ωB97M-V/SMD//B3LYP-D4 predicts that the third transition state in the aqueous cleavage of the Ge-Si bond of GeH(OH)2-SiH3 (a cluster model of SiGe) by water (helped by NH3) (3 further explicit waters, etchant at 1 mol/L, associative path; at this point: H transfer) has a central Ge atomic charge (IAO) of 1.47 e and an IAO partial charge of the leaving silicon atom of -0.02 e.
ωB97M-V/SMD//B3LYP-D4 gives the second intermediate in the aqueous oxidation of the Ge-Si bond of Ge(SiH3)(OH)F-SiH3 (a cluster model of SiGe) by HO2⁻ (3 further explicit waters, etchant at 1 mol/L, multistep oxidation; at this point: with the bond broken and nothing in its place) a central Ge atomic charge (IAO) of 0.44 e and an IAO partial charge of the leaving silicon atom of 1.01 e.
ωB97M-V/SMD//B3LYP-D4 predicts that the second transition state in the aqueous cleavage of the Ge-Ge bond of Ge(OGeH3)(GeH3)2-GeH3 (a cluster model of germanium under its native oxide) by OH⁻ (3 further explicit waters, etchant at 1 mol/L, direct path with no adduct; at this point: H transfer) has a central Ge atomic charge (IAO) of 0.88 e and an IAO partial charge of the leaving germanium atom of -0.06 e.
ωB97M-V/SMD//B3LYP-D4 gives the second intermediate in the aqueous cleavage of the Ge-Ge bond of Ge(OH)3-GeH3 (a cluster model of germanium) by water (helped by NH3) (3 further explicit waters, etchant at 1 mol/L, associative path; at this point: with the bond broken and a new group on the center) a central Ge atomic charge (IAO) of 1.78 e and an IAO partial charge of the leaving germanium atom of -0.38 e.